Crystal, System, Functional, Remark, Result
"Zn₂SnO₄ (P₄₁₂₂):Hf_Zn 12.5%, 3.1×10²¹ cm⁻³", "ordered neutral dopants, site CN = 6 (O neighbors), undoped-host lattice (r2SCAN), site sym. 1, w/o SOC", DFT (r2SCAN), "not checked against measurements; another form is close in energy, and other methods may prefer it; the conduction band edge is ill-defined", "conduction band edge shift ΔE_c on doping (lowest split level) -0.662 eV; spectral weight (split conduction band edge, lowest level) 71 %; doping-induced shift of the second-lowest level of the split conduction band edge 1.227 eV; spectral weight carried by the second-lowest level arising from the conduction-band-edge splitting 23 %"
initially clean monoclinic HfO₂(-111) with 0.8 S per nm² substituted for O, "recoil ejection of S from the surface, PKA: outermost S with 3 S–Hf bonds to the surface, E_PKA = 8.819 eV, direction: outward normal, cell: 1.31 nm², temperature: 0 K, one trajectory", r2SCAN molecular dynamics, -, force on sulfur directed back towards the surface at 91.91 fs 0.34 eV/Å
amorphous InGaZnO4, "interstitial H (charge 0; as H on metal; nearest metals Zn at 2.0 Å, Ga at 2.3 Å, Ga at 2.5 Å, Zn at 2.6 Å and Zn at 2.7 Å)", hybrid DFT (HSE06), not checked against measurements; a learned potential made the glass; the structure isn't a minimum in HSE06, "energy relative to the mean of the two neighbouring charge states, positive if this form is never stable, counting only the hydride at -1 2.15 eV"
adsorbate-free Ru(0001), "gain peak (mostly the rock of CH3 bonded to N; the 3rd highest in wavenumber of 3 such) in the infrared difference spectrum (after less before, reacting groups only, field normal to the surface, 20 cm-1 line width) of the step Hf(NMe2)4 → Hf(NMe2)3* + NMe2*, cell area 1.0 nm²", r2SCAN+rVV10, such values missed their lab check in r2SCAN+rVV10; the product may have lower forms, harm. freq. 1075 1/cm